First-principles data

Within rVV10, Hf₃TeSe₈ (space group R-3m, no. 166) is found to have an effective mass of electrons of 0.44 m_e.
YIn₂AlN₄ (space group Pm, no. 6) was studied in HSE06, where its calculated Eg equals 1.87 eV.